crystal; symmetry; method; enthalpy of formation [eV per atom]
SbAsTeSe2; R3m; r²SCAN+rVV10; -0.16
Nb₄GaC₂; P6₃/mmc; r²SCAN; -0.61
KMgBr3; Pnma; r²SCAN; -1.84
ordered Hf₀.₂₅Ti₀.₇₅C; Pm3̄m; r²SCAN; -0.95
Fe₅Pd₇; P4/mmm; r²SCAN; -0.13
ZrMn6Ge6; P6/mmm; r²SCAN; -0.28
ThNi₂H₆; P6̄2m; r²SCAN; -0.10
Fe₂Ga; Pnma; r²SCAN; -0.10